Calculated properties

CdHgV2O6 [P1] / HSE12s / computed band gap: 2.1 eV
BaBi2Al2O7 [R32, No. 155], uniaxial [0001] strain of -3% / DFT-HSE06 / computed band gap: 4.6 eV
Rb2PdPtO4 [Amm2, No. 38], under biaxial strain of +2.4% in the (100) plane, other dimensions fixed / DFT-PBEsol / density of states within about 0.2 eV of the Fermi level: 0.785 states/eV per atom / energy relative to the unstrained cell: 3.695 meV/atom / mean in-plane stress, positive in tension: 1.312 GPa
Hg4Se3S [P-43m, No. 215] / DFT-PBEsol / density: 7.916 g/cm³ / mean distance to the nearest neighbour: 2.600 Å / lattice constant a: 6.080 Å / mean distance from the Hg site to its 4 nearest neighbours: 2.633 Å
Ba5Sb2OS [P4/mmm] / PBEsol+D3(BJ) / formation energy: -1.8 eV per atom
Cd5Zn2Se3Te4 [R3m, No. 160], +1.12% shear deformation between [1-100] and [11-20] / DFT-PBEsol / energy relative to the unstrained cell: 0.227 meV/atom / shear stress: 0.215 GPa
LuCu6Se8 [Fm-3m] / DFT-HSE06 / density of states within about 0.4 eV of the Fermi level: 0.271 states/eV per atom
In2Ru [P4/mmm, No. 123] / AM05 / density of states within about 0.4 eV of the Fermi level: 0.488 states/eV per atom
Hf2Co [I4/mcm, No. 140], at the lattice parameters of Ta2Co / rMS-RPBEl / density of states within about 0.2 eV of the Fermi level: 1.161 states/eV per atom
La4GeTeSe2 [I4/mmm, No. 139], at the lattice parameters of La4SnTeSe2 / DFT-HSE06 / computed band gap: 0.0 eV
CoPt3Pd4 [C2/m, No. 12], at the lattice parameters of CoPt3Ni4 / DFT-r2SCAN / mean distance to the nearest neighbour: 2.552 Å / mean distance from the Pd site to its 12 nearest neighbours: 2.623 Å
FeWS2Se2 [C2/m, No. 12] / r2SCAN+rVV10 / density: 6.576 g/cm³ / mean distance to the nearest neighbour: 2.425 Å / lattice constant a: 13.19 Å / lattice constant b: 3.302 Å / lattice constant c: 5.937 Å / β of the conventional cell: 115.6 °
NbCu7 [Fm-3m, No. 225] / TM / volume: 12 Å³ per atom
Cs2Ag3I2Br3 [C2/m, No. 12] / DFT-r2SCAN / volume: 36 Å³ per atom
CdGa7 [Fm-3m] / GAM / volume: 19 Å³ per atom
Ni2Fe2Co3 [R3m, No. 160] / DFT-r2SCAN / magnetic moment: 1.8 μB per atom